First-principles data

Sr-doped polar orthorhombic Hf₀.₅Zr₀.₅O₂ (Pca2₁) with Sr on 3.12% of cation sites and charge-compensating vacancies on 1.56% of O sites, Zr₁₆Hf₁₅SrO₆₃ SQS (one configuration), (111) film, in-plane strain +3% biaxial, single domain, long axis labelled 1, polarization axis labelled 3 with its sense taken from the fluorite parent by DFT (PBEsol) (remark: not checked against measurements) => e31 -2.55 C/m², e32 -2.22 C/m², e15 -0.45 C/m², e24 0.79 C/m²
wurtzite GaN with Sb on 25% of the cation sites, stress-free, one quasi-random Ga36Sb12N48 cell, single domain by DFT (PBEsol) (remark: not checked against measurements; the gap is narrow, which makes responses unsure) => e31 0.34 C/m², e15 -0.21 C/m², e31,f piezoelectric coefficient of a substrate-clamped film 0.51 C/m²
Ga-doped polar orthorhombic ZrO₂ (Pca2₁) with Ga on 6.25% of cation sites and charge-compensating vacancies on 1.56% of O sites, Zr₃₀Ga₂O₆₃ SQS (one configuration), (001) film, in-plane strain -3% biaxial, single domain, long axis labelled 1, polarization axis labelled 3 with its sense taken from the fluorite parent by r2SCAN meta-GGA (remark: not checked against measurements) => e31 0.14 C/m², e32 -2.15 C/m², e15 0.12 C/m², e24 1.10 C/m²
Mg-doped polar orthorhombic Hf₀.₅Zr₀.₅O₂ (Pca2₁) with Mg on 3.12% of cation sites and charge-compensating vacancies on 1.56% of O sites, Zr₁₆Hf₁₅MgO₆₃ SQS (one configuration), (001) film, in-plane strain -2% biaxial, single domain, long axis labelled 1, polarization axis labelled 3 with its sense taken from the fluorite parent by r²SCAN+rVV10 (remark: not checked against measurements) => e31 -0.55 C/m², e32 -1.66 C/m², e15 -0.01 C/m², e24 0.83 C/m²
Gd-doped polar orthorhombic ZrO₂ (Pca2₁) with Gd on 6.25% of cation sites and charge-compensating vacancies on 1.56% of O sites, Zr₃₀Gd₂O₆₃ SQS (one configuration), (001) film, in-plane strain -1% biaxial, single domain, long axis labelled 1, polarization axis labelled 3 with its sense taken from the fluorite parent by r²SCAN+rVV10 (remark: not checked against measurements) => e31 0.10 C/m², e32 -1.74 C/m², e15 0.08 C/m², e24 0.97 C/m²
wurtzite AlN with Ca on 16.7% of the cation sites and Si on 16.7% of the cation sites, (0001) film at -3% biaxial strain, one quasi-random Al32Ca8Si8N48 cell, single domain by DFT-LDA (remark: not checked against measurements) => e31 -0.79 C/m², e15 -0.64 C/m², e31,f piezoelectric coefficient of a substrate-clamped film -1.04 C/m²
Mg-doped polar orthorhombic ZrO₂ (Pca2₁) with Mg on 3.12% of cation sites and charge-compensating vacancies on 1.56% of O sites, Zr₃₁MgO₆₃ SQS (one configuration), (001) film, in-plane strain -2% biaxial, single domain, long axis labelled 1, polarization axis labelled 3 with its sense taken from the fluorite parent by DFT-LDA (remark: not checked against measurements) => e31 -0.11 C/m², e32 -1.87 C/m², e15 0.05 C/m², e24 0.96 C/m²
polar orthorhombic (space group No. 29) Hf₀.₅Zr₀.₅O₂ with Ge on 6.25% of cation sites and uncompensated V_O on 3.12% of the O sublattice, zero external stress, one Hf₁₅Zr₁₅Ge₂O₆₂ SQS supercell, one domain, index 1 for the long axis and 3 for the polar axis, pointing along P relative to fluorite by r²SCAN+rVV10 (remark: not checked against measurements) => e31 -2.23 C/m², e32 -2.14 C/m², e15 -0.67 C/m², e24 0.60 C/m²
polar orthorhombic (Pca21) ZrO2 with La on 6.25% of the cation sites, Gd on 6.25% of the cation sites and compensating vacancies on 3.12% of the O sites, stress-free, one quasi-random Zr28La2Gd2O62 cell, single domain, axis 1 the long one and 3 along the polarization as counted from fluorite by r2SCAN meta-GGA (remark: not checked against measurements; the polar phase is strongly distorted) => e31 0.32 C/m², e32 -0.78 C/m², e15 0.10 C/m², e24 0.93 C/m²
Sc-doped polar orthorhombic Hf₀.₅Zr₀.₅O₂ (Pca2₁) with Sc on 12.5% of cation sites and charge-compensating vacancies on 3.12% of O sites, zero external stress, one Hf₁₄Zr₁₄Sc₄O₆₂ SQS supercell, one domain, index 1 for the long axis and 3 for the polar axis, pointing along P relative to fluorite by r²SCAN+rVV10 (remark: not checked against measurements) => e31 1.52 C/m², e32 -1.46 C/m², e15 0.14 C/m², e24 0.90 C/m²
Si-alloyed polar Pca2₁ ZrO₂ with Si on 6.25% of cation sites, Zr₃₀Si₂O₆₄ SQS (one configuration), (001) film, in-plane strain -3% biaxial, single domain, long axis labelled 1, polarization axis labelled 3 with its sense taken from the fluorite parent by r²SCAN+rVV10 (remark: not checked against measurements) => e31 -0.57 C/m², e32 -1.96 C/m², e15 0.08 C/m², e24 0.89 C/m²